Calculations on GaNiLa2O6 (P21/c, monoclinic) with r2SCAN+U and HSE06 yield a largest ω_LO among the polar modes of 682 1/cm.
With r²SCAN, we obtain for SnCuSm3S7 (P63, hexagonal) a largest ω_LO among the polar modes of 394 1/cm.
Calculations on Nb2La5O12 (C2/m, monoclinic) with r2SCAN and HSE06 yield a largest ω_LO among the polar modes of 712 1/cm.
Calculations on AlCoMnTa (F-43m, cubic) with r²SCAN yield a largest ω_LO among the polar modes of 382 1/cm.